r²SCAN+rVV10 predicts that single-layer HfSe<sub>2</sub> stacked on polar single-layer In<sub>2</sub>Te<sub>3</sub> with the α-In<sub>2</sub>Se<sub>3</sub> structure (2×2 on √3×√3 cells, rotated by 30°, the polar layer strained to fit) (remark: not checked against measurements) has a biaxial strain of the α-In2Se3-type In2Te3 layer of 0.09 %, a magnitude of the electrostatic potential step across a lone α-In2Se3-type In2Te3 layer on this lattice of 1.004 V and a biaxial strain of the HfSe2 layer of 0.00 %.